Crystal & Case & Method & Remark & Reaction energy (from the separated reactants to the adsorbed products) [eV] & Reaction energy (from the separated reactants to the separated products) [eV] & Desorption energy of the gaseous product [eV] \\
\hline
TiN(111) with NH adsorbed at full coverage in the would-be N positions of the next layer & reaction N-H* + HfCl4 → N-HfCl3* + HCl, surface cell area 0.93 nm² & rev-vdW-DF2//r²SCAN+rVV10 & not checked against measurements & -1.44 & -1.04 & 0.40 \\